First-principles data

diamond cubic silicon in Fd3̄m, Pt on a lattice site neighboring a Li interstitial defect, charge 0, spin 1/2, about C1 symmetry, nucleus: Si with 4 Si at 2.34 to 2.36 Å, 3.81 Å from the atom with the most spin
functional: PBEsol on HSE06 geometries
remark: the ground state is unsure
spin density integrated over the atom's Voronoi cell: 0.029 electrons

Re_Ru in a-Ru₇₂B₂₈, mean across local environments, one per site
functional: RPBE on r2SCAN geometries
remark: not checked against measurements; a learned potential made the glass
ΔE_sub, reference: bulk Re, bulk Ru: -0.12 eV